First-principles data

When cubic LiMgPtIn [F-43m] is calculated with r²SCAN, the density ρ is 8.45 g/cm3, the E_compound − E_competing phases is -45 meV atom⁻¹, the atomization energy per atom is 3.54 eV/atom and the density of states at the Fermi level is 0.30 per eV per atom.

We ran r²SCAN on orthorhombic Li2MgGeO4 [Pmn2_1] and found that its density ρ is 3.37 g/cm3, its E_compound − E_competing phases is -7 meV atom⁻¹ and its atomization energy per atom is 4.85 eV/atom.

We ran r²SCAN+U on triclinic Li6NiCo2O6F3 [P-1] and found that its density ρ is 4.26 g/cm3 and its E_compound − E_competing phases is 4 meV atom⁻¹.

When hexagonal Mg2Ir3Ge [P6_3/mmc] is calculated with GGA-PBEsol, the density ρ is 12.21 g/cm3 and the density of states at the Fermi level is 0.70 per eV per atom.

When GaAl3 [Pm-3m] is calculated with r²SCAN, the density ρ is 3.89 g/cm3, the E_compound − E_competing phases is 56 meV atom⁻¹, the atomization energy per atom is 3.35 eV/atom and the density of states at the Fermi level is 0.35 per eV per atom.

As measured, TiP (hexagonal, P63/mmc) has a density of 4.08 g/cm³ (298 K). We ran GGA-PBEsol on hexagonal TiP [P6_3/mmc] and found that its density ρ is 4.27 g/cm3 and its density of states at the Fermi level is 0.77 per eV per atom.

When orthorhombic TlPbCl3 [Cmcm] is calculated with r²SCAN+rVV10, the density ρ is 5.74 g/cm3, the E_compound − E_competing phases is 32 meV atom⁻¹ and the atomization energy per atom is 3.22 eV/atom.

We ran r²SCAN+rVV10 on trigonal AsSeI [P3m1] and found that its density ρ is 5.43 g/cm3, its E_compound − E_competing phases is 38 meV atom⁻¹ and its atomization energy per atom is 2.55 eV/atom.

When tetragonal LiMg2Zr [P4/mmm] is calculated with r²SCAN, the density ρ is 2.83 g/cm3 and the density of states at the Fermi level is 0.521 per eV per atom.

We ran r²SCAN on Sc5Ge3 [P63/mcm] and found that its density ρ is 4.57 g/cm3, its E_compound − E_competing phases is -107 meV atom⁻¹, its atomization energy per atom is 4.89 eV/atom and its density of states at the Fermi level is 0.55 per eV per atom.

We ran r²SCAN+rVV10 on Tl2PoBr6 [Fm-3m] and found that its density ρ is 6.06 g/cm3, its E_compound − E_competing phases is 24 meV atom⁻¹ and its atomization energy per atom is 2.52 eV/atom.

When trigonal CaCuZnP2 [P3m1] is calculated with r²SCAN, the density ρ is 4.24 g/cm3, the E_compound − E_competing phases is 68 meV atom⁻¹, the atomization energy per atom is 3.54 eV/atom and the density of states at the Fermi level is 0.37 per eV per atom.